When the reaction Ti* + 4 F* + 3 SiI4(g) → Ti vacancy + TiFI3(g) + 3 SiFI3(g) at a top Ti atom (originally bonded to 4 O and 2 F) on fluorinated anatase TiO2(101), with 10.3 F per nm² (1.16 nm² cell) is calculated with RPBE//r2SCAN+rVV10 (remark: r2SCAN+rVV10 missed its lab check on which materials etch), the overall reaction energy per atom removed is 0.72 eV. When sulfur replacing oxygen in beta-Ga2O3 (#12) (threefold-coordinated O site with two octahedral Ga neighbors, charge state +2, S relaxed off-site) is calculated with HSE06 (partly with r2SCAN force constants) + T-matrix (remark: not checked against measurements; the defect's scattering is probably a little low; a charged defect's resonance can depend on the cell's size), the lowest resonant phonon-scattering frequency (sharp or broad, from the scattering phase shifts) is 2.8 THz.